DFT results

Formula  Space group  System  Theory  Calculated band gap [eV]
CoPt5  Cmmm  (010) surface, 5.8 Å film  HSE  0.00